DFT results

rhombohedral Tc2Mo2C(01-18) in R-3m, #166 by DFT-r2SCAN => work function 4.3 eV
tetragonal HgMg4LiSi(100) in P4/mmm, #123 by DFT-r2SCAN => work function 3.4 eV
orthorhombic CoLiB4(041) in Pbam, #55 by DFT-r2SCAN => work function 4.8 eV
Ti2ReC3 in P63/mmc, (10-10) surface by DFT-r2SCAN => work function 4.4 eV
cubic Cu2LaBaO6(110) in Fm-3m, #225 by DFT-r2SCAN => work function 6.1 eV
tetragonal Cu2Mn3As3(112) in I4/mmm, #139 by DFT-r2SCAN => work function 4.5 eV
orthorhombic OsRuW(010) in Ama2, #40 by DFT-r2SCAN => work function 4.6 eV
cubic Al2PtLi(111) in Fm-3m, #225 by DFT-r2SCAN => work function 3.4 eV
Pd2In2Ga in P-3m1, (01-11) surface by DFT-r2SCAN => work function 4.3 eV
tetragonal Tc3W(201) in P42/mmc, #131 by DFT-r2SCAN => work function 4.5 eV
Ni2Ge in Pnma, (100) surface, no spin by DFT-r2SCAN => work function 4.8 eV
Ca2Pd2Zn in Immm, (011) surface by DFT-r2SCAN => work function 3.0 eV
HgAsP in P41212, (112) surface by DFT-r2SCAN => work function 4.9 eV
Mn2Al8C5 in R-3m, (10-14) surface by DFT-r2SCAN => work function 3.8 eV
tetragonal Al3Ga6Cu4Ni2(109) in P4/mmm, #123, NSP calculation by DFT-r2SCAN => work function 4.5 eV
hexagonal BiPb2In(11-23) in P-6m2, #187 by r2SCAN+rVV10 => work function 3.9 eV
hexagonal Zr2YB6(10-12) in P6/mmm, #191 by DFT-r2SCAN => work function 3.6 eV
HfMnB4 in Cmmm, (131) surface by DFT-r2SCAN => work function 4.5 eV
tetragonal GaPd5As(101) in P4/mmm, #123 by DFT-r2SCAN => work function 4.5 eV
tetragonal NbTiO4(100) in I-4m2, #119 by DFT-r2SCAN => work function 3.5 eV
tetragonal AlTcGe(110) in P4/mmm, #123 by DFT-r2SCAN => work function 4.3 eV
B2 NiMn(111) in Pm-3m, #221 by DFT-r2SCAN => work function 4.0 eV
hexagonal Au2Ta(11-21) in P6/mmm, #191 by r2SCAN+rVV10 => work function 4.4 eV
Dy2YPbB in P4/mmm, (110) surface by DFT-r2SCAN => work function 2.4 eV
FePd in P4/nmm, (102) surface by DFT-r2SCAN => work function 4.6 eV
orthorhombic Hf3GeN(131) in Cmcm, #63 by DFT-r2SCAN => work function 3.8 eV
hexagonal Cr3C2N(20-21) in P-62m, #189, NSP calculation by DFT-r2SCAN => work function 3.9 eV
tetragonal AlGa4Co(100) in I4/mcm, #140, NSP calculation by DFT-r2SCAN => work function 4.3 eV
tetragonal PdNiLiSb(113) in P4/nmm, #129, NSP calculation by DFT-PBEsol => work function 4.2 eV
monoclinic Ir2OsNi2(101) in C2/m, #12, NSP calculation by DFT-r2SCAN => work function 4.8 eV
rhombohedral Mo4Nb3(10-11) in R-3m, #166 by DFT-r2SCAN => work function 3.7 eV
orthorhombic ZnPdSc(001) in Cmcm, #63 by DFT-r2SCAN => work function 4.0 eV